Computed values

DFT-HSE06 predicts that MgPt2ScSr (I-4m2) has a compression modulus of 79 GPa.

DFT-PBEsol predicts that InPSZn (R3m) has a theoretical bandgap of 0.71 eV.

DFT-HSE06 gives CuPd7 (Fm-3m) (remark: doubtful: it includes the strain energy of another functional's geometry) an E_form of -0.06 eV per atom.

DFT (LDA) predicts that CaS5Zn4 (I-4m2) has an E_form of -1.07 eV per atom.